DFT results

| compound | case | functional | remark | energy of the heaped or upright form less the flat-lying form [eV] |
|---|---|---|---|---|
| Bi_2/ML-MoTe2 (ML = monolayer) | unreacted with the surface | PBEsol | the same calculation in r2SCAN+rVV10 missed its lab check | 0.10 |
| Re5 cluster adsorbed on the bare (100) surface of distorted cubic TaN | unreacted with the surface | RPBE | the same calculation in r2SCAN+rVV10 missed its lab check; rests on an intact structure that is metastable against reacting with the surface; a soft, vacancy-free slab, unlike the real crystal; the flat form isn't level | -0.87 |
| a 6-atom Nb cluster on bare wurtzite ZnO(10-10) | unreacted with the surface | rev-vdW-DF2 | the same calculation in r2SCAN+rVV10 missed its lab check; a larger cell may hold a lower, longer shape; rests on an intact structure that is metastable against reacting with the surface; the flat form isn't level | -0.40 |
| Nb6 cluster on Ag(111) | unreacted with the surface | RPBE | the same calculation in r2SCAN+rVV10 missed its lab check | 0.04 |
| Ni_2 on F-terminated TiN(111), F filling every site of the next N layer | unreacted with the surface | r2SCAN+rVV10 | this method missed its lab check; rests on an intact structure that is metastable against reacting with the surface; the flat form may be barely stable, or a saddle; an idealized termination | -0.08 |
| cluster of 2 Re atoms on the bare GaAs(110) surface | unreacted with the surface | HSE06+D3(BJ)//r2SCAN+rVV10 | the same calculation in r2SCAN+rVV10 missed its lab check; may include a change of the surface itself; an atom lies within the surface; rests on an intact structure that is metastable against reacting with the surface; the flat form isn't level | 0.56 |
| Al_2/TiO2(110) (rutile, clean surface) | unreacted with the surface | r2SCAN+rVV10 | this method missed its lab check; an atom lies within the surface; the lowest form lies wholly beneath the top layer; the two forms lie at unlike depths, so it's no preference of shape; depends on the slab's thickness | 3.92 |
| 4-atom Pd cluster on the bare, p(2×2)-reconstructed Si(100) surface with buckled dimers | unreacted with the surface | r2SCAN+rVV10 | this method missed its lab check; an atom lies within the surface; rests on an intact structure that is metastable against reacting with the surface; the flat form isn't level | 1.04 |